DFT results

* MoAs2 (molybdenum diarsenide) [C2/m], C2 starting geometry: HSE06 hybrid DFT (remark: doubtful: it includes the strain energy of another functional's geometry) E_f -0.33 eV/atom
* GaAlB2P4 [Amm2]: DFT (PBEsol) bulk modulus B0 116 GPa
* ordered Ga0.8Al0.2N [R3m]: rMS-RPBEl harmonic average of the effective mass of holes over crystal directions 0.446 m₀
* orthorhombic zirconium(IV) molybdate, -1% [010] uniaxial strain: r2SCAN meta-GGA first-shell Zr bond distance (max.) 2.115 Å, strain averaged over the two transverse directions 0.293 %
* ordered Mg0.2Zn0.8Se0.8Te0.2 [Cm]: PET-OMAD-S (machine-learned potential) bulk modulus B0 55 GPa
* La2NiZnSi2 [Pmm2]: r2SCAN meta-GGA E_f -0.73 eV/atom
* Sr2FeAgO6 [R-3]: rev-vdW-DF2 net magnetic moment μ 0.35 μB per atom
* ordered Mg0.8Hg0.2Te [R3m]: r2SCAN meta-GGA (remark: without LO-TO splitting) highest-frequency Γ mode without LO–TO splitting 278 1/cm
* LaLuNb2O8 [I-4]: DFT (PBEsol) (remark: doubtful: the cell is unstable against strain in DFT) C11 224.6 GPa, C12 129.5 GPa, C13 74.95 GPa, C33 185.7 GPa, C44 31.28 GPa
* MgScCu4 [F-43m]: r2SCAN meta-GGA mean atomic volume 14.3 Å3/atom
* GaAl4N5 [Immm], -1.5% uniaxial strain along [010]: r2SCAN meta-GGA length of lattice vector a 2.894 Å, unit cell dimension b 4.013 Å, cell parameter along the c axis 14.48 Å, theoretical density 4.890 g/cm^3, average nearest-neighbor distance 2.007 Å, smallest first-neighbour distance of gallium 2.007 Å
* Mo3Ag [Cmmm]: PET-OMAD-S (machine-learned potential) (remark: without LO-TO splitting) highest-frequency Γ mode without LO–TO splitting 248 1/cm
* zincblende magnesium telluride: PET-OMAD-S (machine-learned potential) mean κ_lat (T = 300 K) 9.773 W/m·K, average lattice thermal conductivity of the isotopically pure crystal at 300 K 10.07 W/m·K
* Li3Al [Fm-3m]: HSE06 hybrid DFT mean atomic volume 16.8 Å3/atom
* MoFe2AlN [P4/mmm]: DFT (PBEsol) calculated VBM–CBM gap 0.00 eV
* AgCuHgGeS4 [I-4]: PET-OMat-S (machine-learned potential) bulk modulus B0 61 GPa